Simulation summary

* fluorinated wurtzite ZnO(10$\bar{1}$0) with 11.9 F per nm², surface Zn atom (bonded to 2 O and F, and to Cl of the adsorbate; 1.2 Å below the adsorbate-free surface's top heavy atom) beside reacted SiMe3Cl (split into C3H9Si (on F) and Cl (on Zn)), surface coverage 0.75 nm⁻²: HSE06 ΔSCF on r2SCAN+rVV10 geometries (remark: its lab check passed, but had no case like this; the surface is metastable, as it has a lower form; its calibration, in a metal, may not carry over; other products may be lower) Zn 2p3/2 binding energy (referenced to the vacuum level of the adsorbate-free surface, calibrated to one measured line) 1028.37 eV